Calculated properties

Compound; Space group; Functional; Computed E_gap [eV]; experimental value
orthorhombic KNb₃O₈; Cmcm, #63; r²SCAN; 3.11; optical gap = 3.06 eV (solid-state synthesis, photocatalyst powder)
tetragonal CdHgSe₄Si; I-4, #82; DD-r²SCANH with spin-orbit coupling; 2.20; -
monoclinic As₄BrLiO₆; C2/m, #12; HSE06; 4.19; -
hexagonal CoSiTh; P6₃/mmc, #194; r²SCAN; 0.00; -
LiSrAs; Pnma; HSE06+D3; 1.58; -
monoclinic BaCeCs₂O₄; C2/m, #12; DD-r²SCANH with spin-orbit coupling; 4.86; -
orthorhombic CoH₃Zr; Cmcm, #63; r²SCAN; 0.00; -
SbAsS3; C2; r²SCAN+rVV10; 1.18; SbAsS3 (amorphous): optical gap = 1.87 eV (film, 298 K, indirect allowed Tauc fit, after 532 nm laser illumination, optical transmission)
monoclinic Cr₂O₈RbTl₃; P2₁/m, #11; DD-r²SCANH with spin-orbit coupling; 3.93; -
monoclinic GaNbO₄; P2/c, #13; r²SCAN+rVV10; 3.61; -
rhombohedral FNZr; R-3m, #166; HSE06; 3.42; -
orthorhombic BaO₃PdSr; Imm2, #44; r²SCAN; 0.63; -